DFT results

* Ca8PdAu5 in I-4: r2SCAN+rVV10 N(E) within ~0.4 eV of E_F 0.500 states/eV per atom
* Ir2CoNiAl4 in No. 123, neutral Al-on-Ni antisite, 32-atom cell: DFT (PBEsol) N(E) within ~0.4 eV of E_F 0.424 states/eV per atom, spin polarization near the Fermi level 2.90 %, net spin magnetisation per cell 1.188 μB, largest local magnetic moment (spin contribution) 0.422 μB
* In5NP4 (11-20) in No. 160, 6.1 Å film: hybrid DFT (HSE06) CBM depth below vacuum 4.14 eV
* NiSnSb in R-3m, (0001) surface, 14.1 Å film: DFT (PBEsol) γ_surf 0.56 J/m2